Computed values

At the r²SCAN level, Cl1 Cs1 Cu3 O10 V2 Zn2 in C2 shows a volume of 15.6 Å³ per atom. At the r2SCAN+rVV10 level, Cs3 Ho3 Pu1 S8 in R-3m shows a volume of 30.0 Å³ per atom. At the r²SCAN level, NiMn2S4 in Fd-3m shows a volume of 16.9 Å³ per atom. According to r²SCAN, Cr1 Mo1 Pt6 in P4/mmm has a volume of 15.1 Å³ per atom.